Task: estimate the r2SCAN+rVV10 result for FrNa2BS3 (Pmmn).
Answer: electron density of states mass 2.8 m_e, effective density of conduction states at 300 K 1.2e+20 per cm³, distance to the next conduction band 0.19 eV, hole mass 1.4 m_e, hole density of states mass 2.1 m_e and effective density of valence states at 300 K 7.6e+19 per cm³

Q: What does r2SCAN+U+rVV10 give for CsBe2MnCl8 (P-1)?
A: The electron density of states mass is 2.5 m_e, the effective density of conduction states at 300 K is 9.7e+19 per cm³, the distance to the conduction bottom of the other spin is 2.95 eV, the hole mass is 2.1 m_e, the hole density of states mass is 1.6 m_e and the effective density of valence states at 300 K is 5.1e+19 per cm³.